First-principles data

Formula	Theory	Remark	Reaction entropy at 298 K and 1 bar [J/(mol K)]	Zero-point contribution to the reaction enthalpy [kJ/mol]
ligand redistribution WH2Cl3(g) + BH3(g) → WH3Cl2(g) + BH2Cl(g)	ωB97X-D3(BJ)	a structure keeps a stray imaginary mode	4.5	2.5